Computed values

| crystal | case | theory | remark | result |
|---|---|---|---|---|
| amorphous Ga-Zn-O with Ga:Zn = 2:1 | O atom (neighbours Ga at 1.87 Å (which has 5 O), Ga at 1.92 Å (3 O), Zn at 1.93 Å (4 O); 3.07 Å from the defect) at an O vacancy (charge 0; the missing O was bonded to 3 Ga; nearest metals Ga at 1.6 Å, Ga at 1.7 Å, Ga at 2.4 Å, Ga at 2.8 Å and Zn at 3.1 Å) | r²SCAN with half a core hole | such values missed their lab check; a learned potential made the glass; includes a lasting rearrangement of the glass | O K-edge absorption onset shift relative to the same atom without the defect -0.55 eV; O K-edge absorption centroid shift relative to the same atom without the defect -0.05 eV |
| a-Si₂N₂O | reaction Si-O + H2S → Si-SH + H-O of one molecule with one Si-O bond, lowest found in a search over such bonds | r²SCAN+rVV10 | barely checked against measurements; a learned potential made the glass; probably about 0.2 eV too low, to judge by coupled cluster on molecules; the attacked bond doesn't fully break | transition state energy E_TS (referenced to the free gas and pristine glass) 0.64 eV |